First-principles data

We ran B3LYP-D4/C-PCM on the Si(SiH$_{3}$)F$_{2}$-SiH$_{3}$ cluster (model of silicon) at the intermediate of aqueous oxidation of its Si-Si bond by H$_{2}$O$_{2}$ (4 further explicit waters, etchant at 1 mol/L, multistep oxidation; at this point: adduct) and found that its Si-Si distance (bond to the leaving group) is 2.365 Å, its Si-O distance (new bond) is 1.837 Å and its angle between the new bond and the bond to the leaving group is 87 degrees.